DFT results

With WC, we obtain for rutile-type ruthenium oxide (remark: without LO-TO splitting) an ω_max(Γ) of 725 1/cm. Measurements on RuO2 (P42/mnm) find a highest zone-centre phonon of 716 cm⁻¹ (rutile, single crystal, B2g, highest of Raman-active modes only, Raman scattering).

With PBEsol, we obtain for a sheet of MoTe₄Br (uniaxial ΔL/L0 = +2% along the in-plane direction orthogonal to a shortest lattice vector) a lowest optical phonon frequency at Γ (imaginary shown as negative) of 20.95 1/cm.